SnZnSSe (P6_3mc, #186) (in the HgZnSSe lattice) was studied in DFT (PBEsol), where its mean density of states in a window of roughly ±0.2 eV centred on EF equals 0.080 states/eV per atom. Within DFT (PBEsol), Cu2Ge2SSe3 (Cmmm) is found to have a mean density of states in a window of roughly ±0.2 eV centred on EF of 0.490 states/eV per atom. Within hybrid DFT (HSE06), cadmium nitride (Cd3N2) (R-3c, #167) is found to have a calculated energy band gap of 0.00 eV. hafnia (HfO2) (Fm-3m, #225) (in the AmO2 lattice) was studied in DFT (r2SCAN), where its lowest optical phonon frequency at Γ (imaginary shown as negative) equals -128.0 cm^-1. IrRh6In (P4/mmm) was studied in PET-OMAD-S (machine-learned potential), where its K0 equals 255 GPa. Within PET-OMAD-S (machine-learned potential), In5N2Sb3 (Imm2) (+1.6% uniaxial strain along [010]) is found to have a ΔE vs. the undeformed cell of 1.324 meV per atom and a uniaxial stress (+ tensile, − compressive) of 1.160 GPa. Y2TiPd6 (P6/mmm) was studied in hybrid DFT (HSE06), where its calculated energy band gap equals 0.00 eV. C12H16NiO2S8 (P-1, #2) was studied in vdW-DF3-opt2, where its electron effective mass m* equals 2.47 mₑ. Y2TaMoCSi2 (Cm, #8) was studied in DFT (PBEsol), where its volume per atom equals 17.7 Å^3/atom. ScBiTe (P4/nmm, #129) was studied in PET-OMAD-S (machine-learned potential), where its VRH shear modulus G equals 29.07 GPa, its Young's modulus E in the Hill approximation equals 75.53 GPa, its C11 equals 104.2 GPa, its C12 equals 68.56 GPa, its C13 equals 27.91 GPa and its C33 equals 110.8 GPa. HgZnSSe (P6_3mc, #186) was studied in DFT (PBEsol), where its k at 193 nm equals 1.704. Mg3LaSc2 (P4/mmm, #123) was studied in DFT (r2SCAN), where its cell parameter a equals 3.563 Å, its c-axis lattice parameter equals 12.20 Å, its theoretical density equals 3.234 g cm⁻³ and its average nearest-neighbor distance ⟨dNN⟩ equals 3.176 Å. barium platinate (BaPtO3) (P6_322, #182) was studied in TASK (remark: doubtful: the result may have an error that comes from the set-up or the analysis), where its electron effective mass m* equals 2.06 mₑ. Within PBEsol+DMFT, BaGd2NiO5 (Immm, #71) is found to have a largest lasting magnetic moment of any d shell in the paramagnetic regime of 1.834 μB and a largest instantaneous d-shell moment m_inst of 1.887 μB. C6Al2Cl10N2S4 (P-1, #2) (under 1 GPa) was studied in rVV10 (remark: doubtful), where its electron effective mass m* equals 1.70 mₑ. Within DFT (LDA), FeV2TeS5 (Cm, #8) (remark: doubtful) is found to have a DOS spin polarization near EF of -53.54 %.